DFT results

When (10-10) cleavage through a layer of substitutional As on N sites in AlN (P6₃mc, #186) (wurtzite, 1.62 As atoms/nm² (1 per 4 primitive surface cells), charge-neutral supercell, cleaved across an interlayer spacing of 1.79 Å, both faces terminated by Al and N) is calculated with HSE06 on r2SCAN geometries (remark: not checked against measurements; may depend on the slab's thickness), the change in relaxed work of separation per As atom (bulk-to-surface segregation energy, negative if embrittling) is -3.86 eV, the relative shift of the relaxed separation work from the pure-crystal value is -21.4 % and the ideal work of separation to form two relaxed surfaces is 3.67 J/m².
When (111) cleavage through a layer of substitutional As on Cu sites in Cu (Fm-3m, #225) (Γ_As = 4.52 nm⁻² (1 per 4 primitive 2D cells), cell charge q = 0, cleaved between atomic planes spaced by 2.06 Å) is calculated with r2SCAN+rVV10 on r2SCAN geometries (remark: the same calculation in r2SCAN missed its lab check), the change in relaxed work of separation per As atom (bulk-to-surface segregation energy, negative if embrittling) is -1.27 eV and the relative shift of the relaxed separation work from the pure-crystal value is -24.6 %.
When (0001) cleavage through a layer of substitutional As on Co sites in Co (P6₃/mmc, #194) (Γ_As = 4.78 nm⁻² (1 per 4 primitive 2D cells), cell charge q = 0, cleaved between atomic planes spaced by 1.98 Å) is calculated with r2SCAN on rescaled PBEsol geometries (remark: the same calculation in PBEsol missed its lab check), the change in relaxed work of separation per As atom (bulk-to-surface segregation energy, negative if embrittling) is -1.57 eV and the relative shift of the relaxed separation work from the pure-crystal value is -27.1 %.
When cleavage through a sheet of As on Rh sites in the (111) plane of Rh (Fm-3m) (4.0 As per nm² or 1 per 4 primitive cells of the plane, neutral cell, cut between atomic planes 2.19 Å apart) is calculated with r²SCAN (remark: this method missed its lab check), the change in relaxed work of separation per As atom (bulk-to-surface segregation energy, negative if embrittling) is -1.35 eV and the relative shift of the relaxed separation work from the pure-crystal value is -19.0 %.